crystal  space group  system  method  remark  result
aqueous Si-C bond scission in Si(OH)F$_{2}$-CH$_{3}$ (low-k OSG cluster model) by 2 HF  -  explicit solvation +3 H2O, 1 M etchant, components pre-bound, second alternative to the lowest path located, associative (addition first)  DLPNO-CCSD(T)/CBS//B3LYP-D4 plus ωB97M-V/SMD solvation  this method missed its lab check  largest free energy barrier at 25 °C measured from the reactants or any preceding minimum 159.5 kJ mol⁻¹
OH-terminated m-HfO$_{2}$($\bar{1}$11) (terminal OH: 2.3 nm⁻², bridging OH: 2.3 nm⁻²)  -  Si atom (in C4H12NSi; bonded to 2 H and N, and to O of the surface) of the adsorbed product of the step O-H* + SiH2(NEt2)2 → O-SiH2(NEt2)* + HNEt2, θ = 0.76 nm⁻²  r2SCAN+rVV10  the product may have lower forms  minimum bond distance r$_{min}$(Si–H) 1.49 Å; d$_{max}$(Si–H) 1.50 Å; bond length d(Si-N) 1.80 Å; adsorbate–surface Si–O bond length 1.62 Å; z − z(top heavy atom of the adsorbate-free surface) 0.9 Å
niobium mononitride  P$\bar{6}$m2, hexagonal  osmium impurity atoms dissolved, chemical potentials bounded by the elemental phases or spontaneous vacancy formation, competing compounds not considered  RPBE on r2SCAN geometries  the same calculation in r2SCAN missed its lab check; may not be converged with the cell's size; this route is in doubt  Q (V_N mechanism, equilibrium, Nb-rich, from the most stable site) 6.65 eV; Q (V_N mechanism, equilibrium, N-rich, from the most stable site) 12.37 eV
formation of CH$_{3}$Si(CH$_{3}$)$_{2}$GeH$_{2}$Cl from SiCl(CH$_{3}$)$_{3}$ and GeH$_{2}$ via gas-phase insertion  -  -  transition-state theory with Eckart tunneling on ωB97M-V//ωB97X-D3(BJ)  this method missed its lab check on rates; may be far slower at low pressure  log10 of the bimolecular rate constant in cm³/(molecule·s) at 100 °C (high-pressure limit) -18.0; log10 of the bimolecular rate constant in cm³/(molecule·s) at 200 °C (high-pressure limit) -17.2; log10 of the bimolecular rate constant in cm³/(molecule·s) at 300 °C (high-pressure limit) -16.6; log10 of the bimolecular rate constant in cm³/(molecule·s) at 400 °C (high-pressure limit) -16.2
(101) surface of α-cristobalite SiO$_{2}$ with a single-silanol density of 4.9 nm⁻²  -  C atom (in C3H7O2V; bonded to 3 H and C; one of 2 alike) of the adsorbed product of the step O-VO(OiPr)2* + H → O-VO(OiPr)* + iPrOH (earlier: VO(OiPr)3 binds at O-H and loses OiPr as iPrOH), θ = 0.61 nm⁻²  PBEsol ΔSCF on r2SCAN+rVV10 geometries  not checked against measurements; the product may have lower forms  core-level C 1s binding-energy shift (relative to C bonded to 3 H and C in gaseous VO(OiPr)3) -0.38 eV
amorphous oxide of In and Zn in the atomic ratio 1:1  -  In atom (bonded to 5 O; to 6 O without the defect; 2.83 Å from the defect) at an O vacancy with one H 2.0 Å away (charge -1; as H on metal; the missing O was bonded to 3 In and 1 Zn; the metals nearest to the vacant site are Zn at 1.5 Å, In at 2.0 Å, In at 2.3 Å, In at 2.8 Å and In at 3.0 Å)  HSE06 on r2SCAN geometries  such values missed their lab check, which had only other elements; a learned potential made the glass; it may ionize in a larger cell; metals trap two of the electrons, and in HSE06 such forms are almost never as stable as charge +1  ¹¹⁵In NQCC (C_Q) 187 MHz
amorphous In-Ga-Zn oxide (In:Ga:Zn = 10:1:1)  -  O atom (bonded to 2 In and 1 Ga; 2.87 Å from the defect) at interstitial H (charge -1; as H on metal; nearest metals In at 1.9 Å, In at 2.2 Å, Ga at 2.9 Å, Zn at 2.9 Å and In at 3.1 Å)  r2SCAN  such values missed their lab check; a learned potential made the glass; usually not the lowest form at this charge  NQCC C_Q for ¹⁷O 5.34 MHz; asymmetry η$_{Q}$ of the quadrupole coupling tensor 0.34
F⁻-induced Si–O bond scission in Si(CH$_{3}$)(OH)$_{2}$–OSiH$_{3}$ (low-k SiCOH cluster model) in aqueous solution  -  6 added explicit waters, c(etchant) = 1 mol/L, along the associative path  PBE0-D3(BJ)/SMD//B3LYP-D4  this method missed its lab check; the change with temperature is unreliable  log10 of the reaction rate per bond in 1/s from the Eyring equation at 80 °C with 1 M etchant 2.5
dissociation of adsorbed SiH$_{3}$N(CH$_{3}$)$_{2}$ into adsorbed N(CH$_{3}$)$_{2}$ and SiH$_{3}$ on the Si-terminated (111) surface of C54 TiSi$_{2}$ carrying 17.6 Ti atoms per nm²  -  supercell area of 1.36 nm²  harmonic transition-state theory on rev-vdW-DF2  this method missed its lab check on clean surfaces' barriers; the program warned about an electronic state; an adsorbed state may be short-lived; it may split as it lands; may be too fast, as any rise to the separated fragments isn't counted  log10(k$_{1}$/s⁻¹), forward step, T = 200 °C 11.3; log10(k$_{1}$/s⁻¹), forward step, T = 300 °C 11.6; log10(k$_{1}$/s⁻¹), forward step, T = 400 °C 11.9
zirconium diboride  P6/mmm, hexagonal  F interstitial migration, fast-diffusion direction, parallel to the (001) plane  PBEsol + harmonic transition-state theory on rescaled r2SCAN geometries and vibrations  not checked against measurements; most of the impurity would be trapped at vacancies, so a measured diffusivity would be lower  log10 diffusivity (m²/s, T = 100 °C) -23.2; log10 diffusivity (m²/s, T = 400 °C) -15.8; log10 diffusivity (m²/s, T = 800 °C) -12.3; diffusion E$_{a}$ (local Arrhenius slope, 400 °C) 1.24 eV; base-10 logarithm of the Arrhenius prefactor for diffusion in m²/s at 400 °C -6.5
ditantalum nitride  P$\bar{3}$1m, trigonal  vacancy-mediated migration of Ga, occupying the Ta lattice site, associated with a missing Ta atom  r2SCAN  -  Bader charge on Ga at the saddle point -0.03 e; μ(Ga) at the transition state 0 μ_B; saddle-point relaxation volume 0.7 Å^3; shortest Ga–N separation in the transition-state geometry 2.13 Å; shortest Ga–Ta separation in the transition-state geometry 2.58 Å
bare (0001) surface of hexagonal La$_{2}$O$_{3}$  -  band of the symmetric Si-C stretch of CH3 bonded to Si (one mode per cell) at the reacting site after the step SiMe3(NMe2) → SiMe3* + NMe2*, 1.2 nm² surface cell  rev-vdW-DF2  not checked against measurements; the product may have lower forms  per-cell infrared absorption intensity for light polarized normal to the surface 0.2 km/mol